Computed values

Crystal	Symmetry	System	Method	Remark	Result	experiment
HfZrTi2N4	No. 123	molybdenum atom occupying a titanium lattice site, 1/8 substitution	MS2	doubtful: it includes the strain energy of another functional's geometry	energy of substitution 2.9 eV	-
epsilon-Au3In	-	(001) face, t_film = 20.5 Å	vdW-DF-cx	-	work function 4.8 eV	-
alpha-Ta2C	No. 164	cobalt atom occupying a tantalum lattice site, 1/18 substitution	DFT-r2SCAN	-	unit-cell edge length a 3.094 angstrom; length of lattice vector c 4.919 angstrom; mean dopant-site bond length (CN = 3) 2.093 angstrom; volume change per atom -1.475 %	-
orthorhombic WP2	-	gold atom occupying a tungsten lattice site, 1/12 substitution	DFT-HSE06	-	mean density of states in a window of roughly ±0.4 eV centred on EF 0.129 states/eV per atom	-
TiVC	No. 119	-	DFT-HSE06	-	mean density of states in a window of roughly ±0.4 eV centred on EF 0.388 states/eV per atom	-
HfTi3Mo4C8	No. 2	nitrogen atom occupying a carbon lattice site (site 2 of 3), 1/24 substitution	MACE-MPA-0 (machine-learned potential)	-	energy of substitution -1.6 eV	-
PdTe	No. 160	neutral tellurium vacancy, in the tellurium-rich limit, using a cell of 30 atoms	PET-OMAD-S (machine-learned potential)	-	ΔEf 1.9 eV	-
VW8Mo4	R-3m	(10-11) surface, 3.8 Å film	GAM	doubtful: it includes the strain energy of another functional's geometry	surface energy 4.3 J/m²	-
Mg2Al4Ti2SO11	No. 1	middle dopant–dopant configuration	r2SCAN+rVV10	doubtful: the cells may differ in a second way, such as a distortion that only some of them made, so their differences needn't come from the stated change	E(pair) − E(isolated defects) -0.007 eV	-
LaIrAl3	I4mm	(100) surface, 6.4 Å film	MACE-MPA-0 (machine-learned potential)	-	surface energy 1.2 J/m²	-
Cd6SSe2Te3	No. 8	neutral cadmium vacancy (site 6 of 6), 36-atom simulation cell, with respect to the elemental phases	r2SCAN+D4	doubtful: it includes the strain energy of another functional's geometry	ΔEf 3.2 eV	-
tetragonal PbTiO3	No. 99	ruthenium atom occupying a titanium lattice site, 1/8 substitution	DFT-PBEsol	-	energy of substitution 7.1 eV	-
InGaAl3O8	Cm	-	DFT-r2SCAN	-	mean density of states in a window of roughly ±0.4 eV centred on EF 0.414 states/eV per atom	-
Ca2BeN2	No. 139	oxygen atom occupying a nitrogen lattice site, 1/10 substitution	mBJ	doubtful	total spin moment ms of the cell 0.000 μ_B; maximum local spin moment 0.000 μ_B	-
Ba8As4SeS	No. 216	-	PBEsol+D3(BJ)	-	average electron effective mass 0.43 mₑ	-
Cd3SeTe2	No. 115	sulfur atom occupying a tellurium lattice site (site 2 of 3), 1/8 substitution	WC	doubtful: it includes the strain energy of another functional's geometry	energy of substitution -0.6 eV	-
Ba2CaAg2S4	No. 12	(010) face, t_film = 6.1 Å	DFT-r2SCAN	-	calculated band gap 0.2 eV	-
Ta2MoN3	P-62m	neutral N vacancy, 36-atom cell, from the pure elements	DFT-r2SCAN	-	ΔEf 2.4 eV	-
ZrCoGe	No. 129	(100) face, t_film = 3.8 Å	MS0	-	work function 4.2 eV	-
Y2ScGe2	No. 127	-	DFT-PBEsol	-	cell volume per atom 22 Å^3/atom	-
In7Te	No. 225	-	r2SCAN+SOC	-	mean density of states in a window of roughly ±0.4 eV centred on EF 0.424 states/eV per atom	-
ZrV9Mo2Si4	No. 1	far configuration	DFT-HSE06	-	mean density of states in a window of roughly ±0.4 eV centred on EF 0.738 states/eV per atom	-
HfZr2TiN4	No. 12	neutral titanium vacancy, 32-atom simulation cell, with respect to the elemental phases	PET-OMAD-S (machine-learned potential)	-	ΔEf 3.2 eV	-
NbPtPd4	No. 65	(100) face, t_film = 3.9 Å	DFT-HSE06	-	work function 4.8 eV	-
BaPd8P2	C2/m	neutral P vacancy, 33-atom cell, from the pure elements	DFT-r2SCAN	-	ΔEf 3.0 eV	-
MoTe2	No. 187	isolated sheet, thickness 1 layer	r2SCAN+rVV10	-	ionisation energy 5.1 eV	MoTe2 (P63/mmc): ionisation energy = 4.9 eV ((0001) face, photoemission)
HfRu3C	No. 221	boron atom occupying a carbon lattice site, 1/8 substitution	DFT-PBEsol	-	mean density of states in a window of roughly ±0.4 eV centred on EF 0.326 states/eV per atom	-
Sn2InSbTe5	No. 36	isolated sheet, 2 layers thick	r2SCAN+rVV10	-	electron affinity 3.7 eV	-
HfNb2Sn	No. 11	(100) face, t_film = 12.7 Å	DFT-r2SCAN	-	mean density of states in a window of roughly ±0.2 eV centred on EF 0.845 states/eV per atom	-
Ca2Pd4ZnGe3	No. 115	silver atom occupying a palladium lattice site (site 1 of 3), 1/16 substitution	rev-vdW-DF2	-	mean density of states in a window of roughly ±0.4 eV centred on EF 0.502 states/eV per atom	-
CsIF6	No. 148	(11-20) face, t_film = 16.2 Å	AM05	-	calculated band gap 4.0 eV	-
Rb2HOBr	P21/m	(100) surface, 13.1 Å film	DFT (LDA)	-	electron affinity 1.6 eV	-